Simulation summary

K2Li2TiSe4 [C222] by DFT (LDA) -> formation enthalpy -1.3 eV per atom